First-principles data

## Au1 Cu1 N1 Ni2 (space group P4/mmm)
PBEsol results
volume: 11.0 Å³ per atom

## ordered AlAs0.2Sb0.8 (space group R3m)
GAM results
volume: 29.5 Å³ per atom